DFT results

hybrid DFT (HSE06) run on AgMgGaTe3 in No. 20 finished: calculated minimum direct band gap = 1.78 eV, calculated electronic band gap Eg with SOC included = 1.55 eV
DFT (r2SCAN) run on Mo4Ru in R-3m, (11-23) surface finished: γ_surf = 3.00 J m-2
DFT (r2SCAN) run on Cd2OS in No. 122 finished: volume per atom = 20.3 A^3/atom
hybrid DFT (HSE06) run on ScInO3 in No. 148 finished: lattice contribution to the thermal conductivity at 300 K, maximum over all directions (Boltzmann transport, HSE06) = 11.07 W/(m·K)
DFT (r2SCAN) run on Nb2RuAl3 in P63/mmc finished: formation energy per atom = -0.54 eV per atom
DFT (r2SCAN) run on SrRuO4(1 1 4) surface in No. 88 (remark: perhaps lowered by a distortion) finished: γ_surf = 0.52 J m-2
AMSET without the carriers' screening of phonons (r2SCAN's bands fitted to HSE06's, with spin-orbit coupling) run on LaRhSe3 in Pnma finished: AMSET-calculated electron mobility μe at 600 K = 19 cm2/V·s, n-type PF_max at 600 K calculated with AMSET = 30.4 μW/(cm K²), thermoelectric power from AMSET for 10¹⁹ electrons/cm³ at 600 K = -486 uV/K, peak n-type ZT at 600 K with an assumed lattice thermal conductivity = 1.19, second-best-axis μn at 600 K computed with AMSET = 15 cm2/V·s, 1/τ_POP (electrons, pure crystal, 600 K) = 119.1 per ps
DFT (PBEsol) run on Hf3C2N in No. 71 finished: volumetric mass density = 13.26 g/cm3, E_hull (compound itself excluded from the hull) = -7 meV atom⁻¹, electronic density of states at the Fermi level N(EF) = 0.18 per eV per atom
DFT (r2SCAN) run on DyMgAl in No. 189 finished: volumetric mass density = 5.03 g/cm3, E_hull (compound itself excluded from the hull) = -7 meV atom⁻¹, electronic density of states at the Fermi level N(EF) = 0.16 per eV per atom
DFT (r2SCAN) run on 4H-SiC in P63mc finished: formation energy per atom = -0.29 eV per atom [measured: formation enthalpy -66.6 kJ/mol (4H)]
phonons at Γ and the response to a field (r2SCAN+rVV10) run on Sc2GeTe4 in No. 166, temperature: 600, bands: hse06, carriers: holes, doping: 19 finished: εs (AMSET input) = 60.8, effective PO phonon energy ħω_PO = 20 meV
linear response in r2SCAN run on HfCuSiAs in P4/nmm finished: electron-phonon coupling constant λ (r2SCAN) = 0.19